Calculated properties

We ran PET-OMat-S+D3(BJ) (machine-learned potential) on AlN and found that its isotropic average of the lattice thermal conductivity tensor at 300 K is 317.0 W m⁻¹ K⁻¹, its κ_L (⊥ c, 300 K) is 328.8 W m⁻¹ K⁻¹, its κ_L,c(300 K) is 293.2 W m⁻¹ K⁻¹ and its orientation-averaged phonon thermal conductivity at 300 K for isotopically pure material is 317.4 W m⁻¹ K⁻¹. In the lab, AlN (P63mc) shows a thermal conductivity of 2.85 W/(cm K) (wurtzite, 300 K, highest measured value) and a thermal conductivity of 260 W/(m K) (wurtzite). When ordered Mg0.75Zn0.25O (Pmm2) (-1.5% biaxial strain in the (001) plane) is calculated with DFT-r2SCAN, the isotropic average of the lattice thermal conductivity tensor at 300 K is 31.93 W m⁻¹ K⁻¹ and the orientation-averaged phonon thermal conductivity at 300 K for isotopically pure material is 33.13 W m⁻¹ K⁻¹. When B2AsSb (R3m) (-1.5% uniaxial strain along [1-100]) is calculated with PET-MAD-S 1.6 (machine-learned potential), the isotropic average of the lattice thermal conductivity tensor at 300 K is 269.8 W m⁻¹ K⁻¹, the κ_L (⊥ c, 300 K) is 320.7 W m⁻¹ K⁻¹, the κ_L,c(300 K) is 168.0 W m⁻¹ K⁻¹ and the orientation-averaged phonon thermal conductivity at 300 K for isotopically pure material is 332.1 W m⁻¹ K⁻¹. When Sn (Pbam) is calculated with PET-OMAD-S (machine-learned potential) (remark: metallic, and in good metals electrons carry most of the heat; the lattice part leaves out scattering by electrons, so may be too high), the isotropic average of the lattice thermal conductivity tensor at 300 K is 2.619 W m⁻¹ K⁻¹ and the orientation-averaged phonon thermal conductivity at 300 K for isotopically pure material is 2.649 W m⁻¹ K⁻¹. Measurements on Sn (I41/amd) find a thermal conductivity of 67 W/(m K) (273 K). When ScInAl2N4 (P2/m) (at 6 GPa) is calculated with PET-MAD-S 1.6 (machine-learned potential), the isotropic average of the lattice thermal conductivity tensor at 300 K is 19.55 W m⁻¹ K⁻¹ and the orientation-averaged phonon thermal conductivity at 300 K for isotopically pure material is 19.58 W m⁻¹ K⁻¹. We ran DFT-r2SCAN on ordered AlP0.6As0.2Sb0.2 (R3m) (remark: doubtful) and found that its isotropic average of the lattice thermal conductivity tensor at 300 K is 32.55 W m⁻¹ K⁻¹, its κ_L,c(300 K) is 13.13 W m⁻¹ K⁻¹ and its orientation-averaged phonon thermal conductivity at 300 K for isotopically pure material is 32.77 W m⁻¹ K⁻¹. When Al4P3As (I-42m) (-1.2% uniaxial strain along [001]) is calculated with PET-OMat-S (machine-learned potential), the isotropic average of the lattice thermal conductivity tensor at 300 K is 40.79 W m⁻¹ K⁻¹, the κ_L (⊥ c, 300 K) is 42.49 W m⁻¹ K⁻¹, the κ_L,c(300 K) is 37.39 W m⁻¹ K⁻¹ and the orientation-averaged phonon thermal conductivity at 300 K for isotopically pure material is 40.79 W m⁻¹ K⁻¹. When GaPO4 (I-4) is calculated with PET-OMat-S (machine-learned potential), the isotropic average of the lattice thermal conductivity tensor at 300 K is 9.025 W m⁻¹ K⁻¹, the κ_L (⊥ c, 300 K) is 9.687 W m⁻¹ K⁻¹, the κ_L,c(300 K) is 7.702 W m⁻¹ K⁻¹ and the orientation-averaged phonon thermal conductivity at 300 K for isotopically pure material is 9.055 W m⁻¹ K⁻¹.